Task: estimate the DFT (LDA) result for cubic Co7 Ga1 in Fm-3m, #225 (remark: doubtful: it includes the strain energy of another functional's geometry).
Answer: formation energy 0.02 eV per atom